Simulation summary

trigonal barium metatantalate (P3̄1m) was studied in r²SCAN, where its electron effective mass for density of states calculations equals 20 m0, its N_C (300 K) equals 2.3e+21 per cm³, its gap to the next-higher conduction band equals 0.00 eV, its effective mass of holes equals 1.3 m0, its hole density-of-states effective mass equals 1.2 m0 and its VB effective density of states at 300 K equals 3.3e+19 per cm³. Within r2SCAN+rVV10, orthorhombic Ba₄AsCl₅ (Immm) is found to have an electron effective mass for density of states calculations of 1.1 m0, a N_C (300 K) of 2.9e+19 per cm³, a gap to the next-higher conduction band of 0.69 eV, an effective mass of holes of 3.7 m0, a hole density-of-states effective mass of 7.0 m0 and a VB effective density of states at 300 K of 4.6e+20 per cm³. orthorhombic K₂Ni₃Se₄ (Fddd) was studied in r²SCAN, where its electron effective mass for density of states calculations equals 3.1 m0, its N_C (300 K) equals 1.4e+20 per cm³, its gap to the next-higher conduction band equals 0.10 eV, its effective mass of holes equals 1.5 m0, its hole density-of-states effective mass equals 3.6 m0 and its VB effective density of states at 300 K equals 1.7e+20 per cm³. Within r2SCAN+rVV10, rhombohedral HgSnCl₂ (R3̄m) is found to have an electron effective mass for density of states calculations of 0.47 m0, a N_C (300 K) of 8.2e+18 per cm³, a gap to the next-higher conduction band of 1.82 eV, an effective mass of holes of 0.67 m0, a hole density-of-states effective mass of 1.8 m0 and a VB effective density of states at 300 K of 6e+19 per cm³. Within r²SCAN, monoclinic AgAsO₃ (C2/c) is found to have an electron effective mass for density of states calculations of 0.39 m0, a N_C (300 K) of 6.1e+18 per cm³, a gap to the next-higher conduction band of 2.25 eV, an effective mass of holes of 3.5 m0, a hole density-of-states effective mass of 7.4 m0 and a VB effective density of states at 300 K of 5.1e+20 per cm³. KBa2CoO4 (I4/mmm) was studied in r2SCAN+U, where its electron effective mass for density of states calculations equals 28 m0, its N_C (300 K) equals 3.6e+21 per cm³, its separation between the lowest conduction band and the next one of the same spin equals 0.00 eV, its effective mass of holes equals 3.8 m0, its hole density-of-states effective mass equals 3.2 m0 and its VB effective density of states at 300 K equals 1.4e+20 per cm³. monoclinic YCo₃O₆ (C2/m) was studied in r2SCAN+U, where its electron effective mass for density of states calculations equals 3.6 m0, its N_C (300 K) equals 1.7e+20 per cm³, its gap to the next-higher conduction band equals 0.11 eV, its effective mass of holes equals 2.9 m0, its hole density-of-states effective mass equals 9.8 m0 and its VB effective density of states at 300 K equals 7.7e+20 per cm³. Within r2SCAN+rVV10, tetragonal Rb₂SrI₂Cl₂ (I4/mmm) is found to have an electron effective mass for density of states calculations of 0.37 m0, a N_C (300 K) of 5.5e+18 per cm³, a gap to the next-higher conduction band of 0.59 eV, an effective mass of holes of 3.7 m0, a hole density-of-states effective mass of 5.2 m0 and a VB effective density of states at 300 K of 2.9e+20 per cm³. Within r2SCAN+rVV10, rhombohedral TlAgIn₂Cl₈ (R3̄) is found to have an electron effective mass for density of states calculations of 1.1 m0, a N_C (300 K) of 2.7e+19 per cm³, a gap to the next-higher conduction band of 0.47 eV, an effective mass of holes of 12 m0, a hole density-of-states effective mass of 21 m0 and a VB effective density of states at 300 K of 2.4e+21 per cm³. Within r2SCAN+U, monoclinic LiHf₂VF₁₁ (C2/m) is found to have an electron effective mass for density of states calculations of 18 m0, a N_C (300 K) of 1.9e+21 per cm³, a separation between the lowest conduction band and the next one of the same spin of 0.01 eV, a hole density-of-states effective mass of 27 m0, a VB effective density of states at 300 K of 3.6e+21 per cm³ and a splitting between the top valence band and the next same-spin band of 0.00 eV. cubic Sr₃LaBi₃ (P2₁3) was studied in r2SCAN+rVV10, where its electron effective mass for density of states calculations equals 4.5 m0, its N_C (300 K) equals 2.4e+20 per cm³, its gap to the next-higher conduction band equals 0.00 eV, its effective mass of holes equals 0.34 m0, its hole density-of-states effective mass equals 0.63 m0 and its VB effective density of states at 300 K equals 1.2e+19 per cm³. triclinic AgAlBr₂Cl₂ (P1) was studied in r2SCAN+rVV10, where its electron effective mass for density of states calculations equals 0.40 m0, its N_C (300 K) equals 6.4e+18 per cm³, its gap to the next-higher conduction band equals 1.83 eV, its effective mass of holes equals 4.5 m0, its hole density-of-states effective mass equals 5.2 m0 and its VB effective density of states at 300 K equals 3e+20 per cm³. Within r2SCAN+U+rVV10, triclinic RbHg₂MnCl₈ (P1̄) is found to have an electron effective mass for density of states calculations of 5.5 m0, a N_C (300 K) of 3.3e+20 per cm³, a separation between the lowest conduction band and the next one of the same spin of 1.68 eV, an effective mass of holes of 6.5 m0, a hole density-of-states effective mass of 6.6 m0 and a VB effective density of states at 300 K of 4.2e+20 per cm³. monoclinic ordered Hf₀.₅Zr₀.₅O₂ (P2₁) was studied in r²SCAN, where its electron effective mass for density of states calculations equals 7.0 m0, its N_C (300 K) equals 4.6e+20 per cm³, its gap to the next-higher conduction band equals 0.00 eV, its effective mass of holes equals 2.2 m0, its hole density-of-states effective mass equals 2.7 m0 and its VB effective density of states at 300 K equals 1.1e+20 per cm³. Within r²SCAN, orthorhombic Ag₃VS₄ (Pmn2₁) is found to have an electron effective mass for density of states calculations of 6.4 m0, a N_C (300 K) of 4.1e+20 per cm³, a gap to the next-higher conduction band of 0.00 eV, an effective mass of holes of 0.87 m0, a hole density-of-states effective mass of 0.91 m0 and a VB effective density of states at 300 K of 2.2e+19 per cm³. Within r2SCAN+rVV10, triclinic C₁₃H₁₀ClNO₂ (P1̄) is found to have an electron effective mass for density of states calculations of 4.9 m0, a N_C (300 K) of 2.7e+20 per cm³, a gap to the next-higher conduction band of 0.02 eV, an effective mass of holes of 4.5 m0, a hole density-of-states effective mass of 5.5 m0 and a VB effective density of states at 300 K of 3.2e+20 per cm³.